Within HSE06 on r²SCAN geometries, an In atom (neighbours O at 2.07, 2.09, 2.13, 2.14 and 2.24 Å; nearest metal In at 3.01 Å; 5.65 Å from the defect) at an O vacancy (charge +1; the missing O was bonded to 3 In; nearest metals In at 1.9 Å, In at 2.0 Å, In at 2.6 Å, Ga at 2.9 Å and In at 3.1 Å) in amorphous InGaZnO4 of low density (5.53 g/cm³) (remark: not checked against measurements; a learned potential made the glass; this method's Ga and In couplings were 30 to 70% too small in two measured radicals; the isotropic part lacks core polarization; this form is never the stable one in HSE06) is found to have an a_iso(¹¹⁵In) of 20.5 MHz, an A_min(¹¹⁵In) (hyperfine principal value of smallest magnitude) of 19.3 MHz, an intermediate-magnitude principal value of the ¹¹⁵In hyperfine tensor of 19.6 MHz and a ¹¹⁵In hyperfine interaction along the principal axis of strongest coupling of 22.6 MHz.